PBEsol gives Si6Ge2CSn3 (space group #8) (remark: doubtful: the cell and its end members may not have kept one structure) an energy of mixing from Si2GeSn and Si2CSn in the Cm structure of 126.8 meV/atom.